crystal; space group; case; functional; remark; result
Y2BiO2; #139; neutral Y_i, 25-atom simulation cell, with respect to the elemental phases; DFT-r2SCAN; -; defect formation enthalpy ΔH_f 3.69 eV
MgCdZn4O6; #146; neutral Vac_Zn (site 1 of 2), 24 atoms/cell; DFT (LDA); doubtful: the moment doesn't fit the electron count, so bands are partly filled on this k-mesh; "net spin magnetisation per cell 1.286 Bohr magnetons; largest local spin magnetic moment μ_spin 0.266 Bohr magnetons"
NbMo2S3Se3; #156; neutral Vac_S (site 1 of 3), 36 atoms/cell; PBE+D3(BJ); -; "avg. 1NN radial relaxation around the defect (+ outward, − inward) 0.038 Å; maximum host-atom displacement Δr_max 0.043 Å"
Ga2NAs(1 1 0) surface; #12; film thickness 10.2 Å; DFT-PBEsol; -; surface energy σ 0.88 J m-2